| Compound | Space group | System | Method | Workfunction [eV] |
|---|---|---|---|---|
| ScY<sub>2</sub>Mg | - | (110)-cut slab, about 7 Å thick | DFT-HSE06 | 2.96 |
| tetragonal Y<sub>2</sub>Sb (100) surface | P4/nmm, #129 | 11.0 Å film | GAM | 3.23 |
| Au<sub>3</sub>Ba<sub>4</sub> | - | (10-11)-cut slab, about 9 Å thick, with La for the outermost Ba | DFT-PBEsol | 2.65 |
| rhombohedral Ti<sub>2</sub>Hf<sub>2</sub>C<sub>3</sub>N (11-20) surface | R-3m, #166 | 4.7 Å film | DFT-PBEsol | 3.78 |
| tetragonal Au<sub>2</sub>V<sub>3</sub> (110) surface | I4/mmm, #139 | 6.5 Å film | r2SCAN+SOC | 4.71 |
| monoclinic Bi<sub>2</sub>In<sub>3</sub>Ba (110) surface | C2/m, #12 | 10.6 Å film | HSE12s | 3.51 |
| Al<sub>2</sub>CoHf | - | (001)-cut slab, about 13 Å thick (on the ordered crystal's own axes), with Ga for the outermost Al | DFT-HSE06 | 4.20 |
| L12 Pd<sub>3</sub>Mn (111) surface | Pm-3m, #221 | 11.1 Å film | DFT-HSE06 | 4.67 |
| Sn<sub>2</sub>In | - | (001)-cut slab, about 7 Å thick | DFT-HSE06 | 3.99 |
| monoclinic Ba<sub>6</sub>PN<sub>2</sub> (010) surface | C2/m, #12 | 8.2 Å film | DFT-r2SCAN | 2.10 |
| tetragonal Ga<sub>2</sub>TiHf<sub>2</sub> (100) surface | P4/mbm, #127 | 10.4 Å film | r2SCAN+D3(BJ)-ATM | 4.01 |
| hexagonal Sn<sub>3</sub>In (0001) surface | P6<sub>3</sub>/mmc, #194 | 10.9 Å film | WC | 4.03 |